Calculations on NdTb (space group P6̄m2) with r²SCAN (remark: 4f moments left out) yield a net spin moment of 0.00 Bohr magnetons per atom. Calculations on V3Te (space group Pm-3n) with G0W0@r2SCAN yield a G0W0 electron lifetime at 2 eV of 5.4 fs, an electron IMFP at 2 eV (G0W0) of 0.9 nm, an electron IMFP at 5 eV (G0W0) of 0.7 nm, a G0W0 hole lifetime at 2 eV of 5.8 fs and an inelastic mean free path (IMFP) of 2 eV holes from G₀W₀ of 1.2 nm. With a learned potential, quasi-harmonic to first order, on a structure that the potential relaxed and DFT didn't, we obtain for LaScO3 (space group Pnma) a MLIP-predicted c-axis CTE at 300 K of 8.0 ppm/°C. Calculations on AsBa₂I (space group R3̄m) with Boltzmann equation in r2SCAN+rVV10 yield a ratio of coherence conductivity κc to total lattice thermal conductivity κL at 300 K (BTE with the r2SCAN functional) of 3.00 %, a lattice thermal conductivity anisotropy ratio κ_max/κ_min at 300 K (BTE, r2SCAN) of 1.49, a lowest principal lattice thermal conductivity at 300 K from the phonon Boltzmann equation with r2SCAN force constants of 1.55 W/m·K, a mean relative phonon linewidth at 300 K (BTE, r2SCAN) of 1.50 % and an isotropically averaged lattice contribution to the thermal conductivity at 300 K (vdW-corrected r2SCAN) of 2.1 W/m·K. With r²SCAN, we obtain for CrVO4-type InO₄P (space group Cmcm) a density ρ of 4.78 g/cm³, a formation energy with respect to competing phases of -60 meV atom⁻¹ and an atomization energy per atom of 5.11 eV/atom. As measured, InO4P (Cmcm) has a density of 4.9 g/cm³. Calculations on cubic BaO₃Zr (gap: HSE06, wavelength: 450, height: 90) with MPB, on r2SCAN with the gap of HSE06 yield a minimum pitch between two waveguides at 450 nm of 762 nm. Calculations on NaNiIO6 (space group P312) with derived from AMSET without the carriers' screening of phonons (r2SCAN's bands fitted to HSE06's, with spin-orbit coupling), and from the phonons' Boltzmann equation (r2SCAN+U) yield a peak p-type ZT at 600 K with the lattice thermal conductivity scaled from 300 K of 0.0281. With r²SCAN, we obtain for awaruite (FeNi₃) a maximum local moment m_max of 3.19 μB, a magnetic polarization J of 1.43 T, an unsigned degree of spin polarisation at EF of 58 % and an E(lowest non-FM order) − E(FM) of 101 meV per magnetic atom. In experiments on it, the ordered moment is 3 μB (for Fe, ordered alloy, approximate value, neutron scattering) and the saturation magnetisation is 1.265 T (Cu3Au (L1_2) type, ordered, 298 K). With r2SCAN+rVV10, we obtain for a (130) slab of HgPm₄S₂ (space group Cmcm) a workfunction of 3.05 eV. Calculations on Rb2U3O8(TeO3)2 (space group P-1) with r2SCAN+rVV10 yield a bulk modulus of 36 GPa. Calculations on a (1̄11) slab of BiInO₈Ta₂ (space group P1̄) with r2SCAN+rVV10 yield a specific surface energy of 1.27 J/m2. With r2SCAN+rVV10, we obtain for AlGeTe₃ (space group P3̄1m) a density ρ of 5.37 g/cm³, a formation energy with respect to competing phases of -2 meV atom⁻¹ and an atomization energy per atom of 3.36 eV/atom. With r2SCAN+rVV10, we obtain for a (211) slab of AgPt₄Y (space group F4̄3m) a specific surface energy of 2.02 J/m2. Calculations on chalcopyrite CuGaSe2 (space group I-42d) with Boltzmann equation in r2SCAN yield a ratio of coherence conductivity κc to total lattice thermal conductivity κL at 300 K (BTE with the r2SCAN functional) of 1.62 %, a lattice thermal conductivity anisotropy ratio κ_max/κ_min at 300 K (BTE, r2SCAN) of 1.08, a lowest principal lattice thermal conductivity at 300 K from the phonon Boltzmann equation with r2SCAN force constants of 8.09 W/m·K, a mean relative phonon linewidth at 300 K (BTE, r2SCAN) of 1.69 % and an avg. lattice thermal conductivity (LTC) at 300 K with the r2SCAN meta-GGA of 8.3 W/m·K. Calculations on BeSb₂Si (space group I4̄2d) with r²SCAN yield a density ρ of 4.74 g/cm³, a formation energy with respect to competing phases of 36 meV atom⁻¹ and an atomization energy per atom of 3.35 eV/atom. Calculations on AsCu₂S₃ (space group Cmc2₁) with r²SCAN yield a calculated bandgap energy of 0.00 eV.